PBEsol predicts that germanium ditelluride (C2/c) has a V/N of 33.7 Å3/atom.